Simulation summary

Compound & System & Theory & Remark & Infrared intensity per cell for polarization perpendicular to the surface [km/mol] \\
\hline
bare Si(001)-2×1 & band of the bend of SiH bonded to two Cl and Ge (the higher in wavenumber of 2 such; one mode per cell) at the reacting site after the step SiH2Cl2(g) → SiHCl2* + H* (at the two atoms of one dimer (bare Si and bare Ge)), 2.4 nm² surface cell & GGA-PBEsol & not checked against measurements; the product may have lower forms & 1.2 \\